Compound  System  Theory  Remark  Isotropic ¹¹⁵In hyperfine coupling [MHz]  Principal ¹¹⁵In hyperfine value (smallest in size) [MHz]  Principal ¹¹⁵In hyperfine value (middle in size) [MHz]  Principal ¹¹⁵In hyperfine value (largest in size) [MHz]
amorphous InGaZnO4 of low density (4.75 g/cm³)  In atom (neighbours O at 2.05, 2.06, 2.12, 2.19 and 2.32 Å; nearest metal Ga at 3.19 Å; 4.32 Å from the defect) at an O vacancy (charge +1; the missing O was bonded to 1 In and 2 Ga; nearest metals In at 1.8 Å, Ga at 1.8 Å, Ga at 2.8 Å, Ga at 3.2 Å and Zn at 3.6 Å)  HSE06 on r2SCAN geometries  not checked against measurements; a learned potential made the glass; this method's Ga and In couplings were 30 to 70% too small in two measured radicals; the isotropic part lacks core polarization; this form is never the stable one in HSE06  92.0  89.0  89.0  98.0